Ba₃Mg₂ZnB₃O₉F₃ (R3, #146) by r²SCAN0 → calculated band gap 6.6 eV